DFT results

DFT (r2SCAN) run on Ba3CaSn2O9 (space group P-3m1), neutral Ba vacancy (site 1 of 2), 30-atom cell finished: mean outward shift of the defect site's first shell of neighbours = 0.068 Å, largest shift of a host atom = 0.137 Å